DFT results

With r2SCAN, we obtain for trigonal AsIn3NP (P3m1) (P = 4 GPa) a D(E) averaged from about 0.2 eV below to about 0.2 eV above EF of 0.095 states/eV per atom. With DD-RSH-CAM, we obtain for orthorhombic AsGa6P5 (Pmm2) a theoretical minimum direct band gap of 2.132 eV. With r2SCAN, we obtain for tetragonal BiCuIn2Se2 (I-4m2) a V/N of 29 Å³ per atom. With HSE06, we obtain for hexagonal AlRbSi (P63/mmc) a theoretical VBM–CBM gap of 0.8 eV. Calculations on tetragonal CaLa2Zn (P4/mmm) (-1.6% (100) biaxial strain) with HSE06 yield a V/N of 34 Å³ per atom. Calculations on tetragonal Ir2TaV (I-4m2) with r2SCAN (remark: without LO-TO splitting) yield an ω_max(Γ) of 276 1/cm. With HSE06, we obtain for rhombohedral Cd3Mg2S3Te2 (R3m) a theoretical VBM–CBM gap of 1.0 eV. Calculations on trigonal Li3S3ScTe3Y2 (P31m) with PBEsol yield a static relative permittivity of 13. Calculations on Ca3AlGa2Si2NbO14 (C2) with PBEsol yield a lowest q = 0 optical phonon frequency ν_opt (minus sign if imaginary) of 53.31 1/cm, a mean high-frequency relative permittivity of 3.567 and a directionally averaged long-wavelength refractive index of 1.889. Calculations on rhombohedral Al3As5BGa (R3m) (+0.75% (0001) biaxial strain) with DD-r²SCANH+SOC yield a theoretical VBM–CBM gap of 0.8 eV. With optB86b-vdW, we obtain for hexagonal N6VW5 (P-6m2) a V/N of 10 Å³ per atom. Calculations on hexagonal GeNi3 (P63/mmc) (ε_[1-100] = -1.2%, uniaxial) with r2SCAN (remark: without LO-TO splitting) yield an ω_max(Γ) of 302 1/cm. Calculations on monoclinic PSe2TiZr (P2/m) with HSE06+D3(BJ) yield a theoretical VBM–CBM gap of 0.0 eV. With HSE06, we obtain for orthorhombic AuInNiPd (Pmmm) (remark: without LO-TO splitting) an ω_max(Γ) of 196 1/cm. Calculations on rhombohedral Pd3Se5Te (R3) with r2SCAN yield a V/N of 21 Å³ per atom. Calculations on cubic aluminum phosphide with r2SCAN yield an a of 5.479 Å, a ρ of 2.341 g cm⁻³, an avg. NN distance rNN of 2.372 Å and a minimum distance from Al to any other atom of 2.372 Å. When it is measured, a = 5.451 Å (cubic) and the density is 2.42 g/cm³. With MS1, we obtain for La2Au4Zn2GaSn (C222) a V/N of 21 Å³ per atom. With r2SCAN, we obtain for ZrSnNi4 (F-43m) (at 2.5 GPa) a lowest q = 0 optical phonon frequency ν_opt (minus sign if imaginary) of 60.64 1/cm. Calculations on orthorhombic Al2BGaP4 (Pmm2) with r2SCAN yield an a of 3.673 Å, a length of lattice vector b of 7.405 Å, a cell parameter along the c axis of 5.302 Å, a ρ of 2.975 g cm⁻³, an avg. NN distance rNN of 2.182 Å and a minimum first-shell coordination distance d_min of P of 2.007 Å. With rVV10, we obtain for InAlTe3 (P21/m) (+3.6% shear strain between [010] and [001]) (remark: without LO-TO splitting) an ω_max(Γ) of 370 1/cm. With LDA, we obtain for monoclinic LiNa2O4Ta (Cm) (remark: doubtful: the cell and its end members may not have kept one structure) a mixing energy relative to Li3TaO4 and Na3TaO4 in the C2/m structure of 28.14 meV per atom. Calculations on tetragonal La2N2Zn (I4/mmm) with PBEsol yield a lowest q = 0 optical phonon frequency ν_opt (minus sign if imaginary) of 117.0 1/cm, a phonon contribution to the basal-plane electrical resistivity at 300 K of 43.11 μΩ cm, a phonon-limited electrical resistivity ρc at 300 K of 23.61 μΩ cm, a λ of 0.569 and an electron mean free path at 300 K of 4.974 nm. With PBEsol, we obtain for trigonal AlO3Pb (P-31m) a V/N of 15 Å³ per atom. With PBEsol, we obtain for triclinic Ge3N4O2Ti (P1) a V/N of 15 Å³ per atom.